DFT results

## a-Si3N4 with an areal density of 4.3 per nm² for NH2 and 4.3 per nm² for NH, reaction W(CO)6 → W(CO)5* + CO, 1.16 nm² surface unit cell, gas-phase pressure of 10 Pa
transition-state theory on ωB97M-V//r2SCAN+rVV10 results
remark: r2SCAN+rVV10 missed its lab check on sticking probabilities; its edge-sharing tetrahedra may be unusually reactive; one patch of a glass that a learned potential made; the slab has a lower form; with estimated vibrations
Arrhenius activation energy of the reaction from the adsorbed state at 250 °C: 1.37 eV
log10(k/s⁻¹) from the adsorbed state at 250 °C: -0.9
log10 of the rate constant of the reverse reaction in s⁻¹ at 250 °C: 1.0
log10 of the reactive sticking probability at 250 °C: -12.7

## a-SiO2 with an OH site density of 4.1 sites/nm², reaction O-H* + Ru(dmpd)2 → O-Ru(dmpd)* + Hdmpd (Ru(dmpd)2 = bis(2,4-dimethylpentadienyl)ruthenium) at a full inhibitor layer of (dimethylamino)trimethylsilane (bound by SiMe3(NMe2) + H* → SiC3H9* + C2H7N; 2.8 per nm²), less one molecule per cell,, 1.45 nm² surface unit cell, gas-phase pressure of 10 Pa
transition-state theory on optB88-vdW//r2SCAN+rVV10 results
remark: not checked against measurements; one patch of a glass that a learned potential made; the slab has a lower form; with estimated vibrations
Arrhenius activation energy of the reaction from the adsorbed state at 250 °C: 1.25 eV
log10(k/s⁻¹) from the adsorbed state at 250 °C: 1.9
log10 of the rate constant of the reverse reaction in s⁻¹ at 250 °C: 9.3
log10 k_des (k_des in s⁻¹) for the gaseous product at 250 °C: 12.5
log10 of the reactive sticking probability at 250 °C: -8.4

## clean ruthenium (0001) surface, reaction Ru(tmm)(CO)3 → Ru(tmm)(CO)2* + CO* (Ru(tmm)(CO)3 = tricarbonyl(trimethylenemethane)ruthenium) at a full inhibitor layer of acetylacetone (enol) (bound by Hacac → C5H7O2* + ½ H2; 2.5 per nm²), 1.57 nm² surface unit cell, gas-phase pressure of 10 Pa
transition-state theory on r2SCAN+rVV10 results
remark: not checked against measurements; from a constrained structure, not a true saddle; the inhibitors move aside, over an unknown barrier; the top may be a constrained point on the way into the layer; with estimated vibrations
Arrhenius activation energy of the reaction from the adsorbed state at 250 °C: 0.77 eV
log10 of the attempt frequency for reaction from the adsorbed state in s⁻¹ at 250 °C: 12.8
log10(k/s⁻¹) from the adsorbed state at 250 °C: 5.4
log10 of the rate constant of the reverse reaction in s⁻¹ at 250 °C: -13.6
log10 of the reactive sticking probability at 250 °C: -7.3

## clean tungsten (110) surface, reaction MoCp2H2 → MoH(C5H5)2* + H* (MoCp2H2 = bis(cyclopentadienyl)dihydridomolybdenum) at a full inhibitor layer of (dimethylamino)trimethylsilane (bound by SiMe3(NMe2) → SiC5H14N* + ½ H2; 2.0 per nm²), 1.48 nm² surface unit cell, gas-phase pressure of 10 Pa
transition-state theory on rev-vdW-DF2//r2SCAN+rVV10 results
remark: not checked against measurements; from a constrained structure, not a true saddle; the inhibitors move aside, over an unknown barrier; the top may be a constrained point on the way into the layer; with estimated vibrations
Arrhenius activation energy of the reaction from the adsorbed state at 250 °C: 1.12 eV
log10(k/s⁻¹) from the adsorbed state at 250 °C: 1.3
log10 of the rate constant of the reverse reaction in s⁻¹ at 250 °C: 0.4
log10 of the reactive sticking probability at 250 °C: -11.4

## a-Al2O3 with an OH site density of 7.2 sites/nm², reaction Mo(CO)6 → Mo(CO)5* + CO at a full inhibitor layer of (dimethylamino)trimethylsilane (bound by SiMe3(NMe2) + H* → SiC3H9* + C2H7N; 2.7 per nm²), 1.11 nm² surface unit cell, gas-phase pressure of 10 Pa
transition-state theory on rev-vdW-DF2//r2SCAN+rVV10 results
remark: not checked against measurements; from a constrained structure, not a true saddle; one patch of a glass that a learned potential made; the slab has a lower form; with estimated vibrations
Arrhenius activation energy of the reaction from the adsorbed state at 250 °C: 2.37 eV
log10(k/s⁻¹) from the adsorbed state at 250 °C: -10.6
log10 of the rate constant of the reverse reaction in s⁻¹ at 250 °C: 12.3
log10 of the reactive sticking probability at 250 °C: -22.9

## a-HfO2 with an OH site density of 6.7 sites/nm², reaction O-H* + Hf(MeCp)2Me2 → O-Hf(MeCp)2Me* + CH4 (Hf(MeCp)2Me2 = dimethylbis(methylcyclopentadienyl)hafnium), 1.19 nm² surface unit cell, gas-phase pressure of 10 Pa
transition-state theory on rev-vdW-DF2//r2SCAN+rVV10 results
remark: this method missed its lab check on sticking probabilities; a higher saddle may lie on the way; an approximate top, which may be no true saddle; crowded by its periodic images; one patch of a glass that a learned potential made
Arrhenius activation energy of the reaction from the adsorbed state at 250 °C: 0.81 eV
log10(k/s⁻¹) from the adsorbed state at 250 °C: 3.3

## clean copper (111) surface, reaction HfCp(NMe2)3 → C11H22HfN3* + H* (by C-H scission; HfCp(NMe2)3 = (cyclopentadienyl)tris(dimethylamido)hafnium) at a full inhibitor layer of HCOOH (bound by HCOOH → CHO2* + ½ H2; 6.7 per nm²), 1.48 nm² surface unit cell, gas-phase pressure of 10 Pa
transition-state theory on r2SCAN+rVV10 results
remark: not checked against measurements; an unconfirmed saddle; the inhibitors move aside, over an unknown barrier; with estimated vibrations
Arrhenius activation energy of the reaction from the adsorbed state at 250 °C: 0.51 eV
log10 of the attempt frequency for reaction from the adsorbed state in s⁻¹ at 250 °C: 12.7
log10(k/s⁻¹) from the adsorbed state at 250 °C: 7.8
log10 of the rate constant of the reverse reaction in s⁻¹ at 250 °C: 6.3
log10 of the reactive sticking probability at 250 °C: -3.3